Calculated properties

- electron-induced heterolytic cleavage AlCl2(NC4H8) → AlCl(NC4H8)⁺ + Cl⁻ in the gas phase, ligand: pyrrolidino: ωB97M-V//ωB97X-D3(BJ) (remark: not checked against measurements) thermochemical threshold at 0 K 8.45 eV
- the gas-phase dissociative ionization e⁻ + GeCl3(OH) → GeCl2(OH) + Cl⁺ + 2 e⁻: ωB97M-V//ωB97X-D3(BJ) (remark: not checked against measurements) thermochemical threshold at 0 K 16.85 eV
- alpha-quartz SiO2 [P3221], point defect N_O, charge 0, spin 1/2, about C1 symmetry, nucleus: Si with 3 O at 1.61 to 1.62 Å and 1 N at 1.70 Å, 1.7 Å from the atom with the most spin, mean of 2 alike: PBEsol on HSE06 geometries spin density integrated over the atom's Voronoi cell 0.008 electrons
- beta-Si3N4, C_Si–C_Si, charge -1, spin 1/2, about C1 symmetry, nucleus: N with 1 C at 1.45 Å and 2 Si at 1.75 to 1.77 Å, 1.45 Å from the atom with the most spin: r2SCAN on HSE06 geometries (remark: this charge is never the stable one) C_Q(¹⁴N) -3.41 MHz, spin density integrated over the atom's Voronoi cell 0.070 electrons
- SiCl4 on Pt(111) with one fcc-hollow O per four surface Pt atoms in a (2×2) arrangement, not dissociated, surface concentration 0.94E14 cm-2: r2SCAN+rVV10 (remark: partly dissociated, with a bond stretched by over 18%; at best metastable, as a reacted form is lower in r2SCAN+rVV10; a bond of the surface opens) surface preparation energy (distortion to the adsorption geometry) 1.20 eV, adsorbate strain energy (distortion/interaction analysis) 4.29 eV, ΔE_int of the deformed adsorbate and slab -6.19 eV, nonlocal correlation contribution to the adsorption energy (dispersion) -0.76 eV, ΔE_ZPE on adsorption 0.00 eV, harmonic wavenumber of the highest-frequency adsorbate mode 626 cm-1
- CaRh2Ge2 [I4/mmm]: r2SCAN + SOC + Boltzmann transport (remark: the same calculation in r2SCAN missed its lab check) phonon-limited electrical resistivity along a at 373 K 21.8 μΩ-cm, c-axis phonon-limited resistivity at 373 K 11.6 μΩ-cm, orientationally averaged phonon-limited resistivity at 373 K 16.8 μΩ-cm
- Σ53 (950)[001] symmetric tilt grain boundary in bcc Mo: DFT (PBEsol) (remark: not checked against measurements) separation work 4.72 J m-2
- (Gd + Ta)-doped rutile TiO2 (8-f.u. cell, Ti sites substituted with 1 Gd and 1 Ta), lowest-energy configuration in the search, zero-stress geometry, symmetry P1, a ≤ b along the parent rutile axes: DFT (LDA) (remark: not checked against measurements) unit-cell edge length a 4.649 Å, b-axis length 4.654 Å, lattice parameter c 3.013 Å, V/Z 32.58 Å³, max. cell-angle deviation from 90° 1.6 deg